Computed values

crystal  space group  case  theory  result
Sc3Al2N5  C2/m  -  DFT (PBE)  volume 10.4 Å³ per atom
tetragonal MoCoSi4  P4/mmm  -  DFT (PBE)  lowest optical phonon at the zone centre (negative if imaginary) 180.4 cm⁻¹
VSe2  -  free-standing 2D crystal  DFT-LDA  spin polarisation near the Fermi level -6.07 %
hexagonal Na2AuNbO4  P-6m2  -  DFT (PBEsol)  density of states within about 0.2 eV of the Fermi level 0.161 states/eV per atom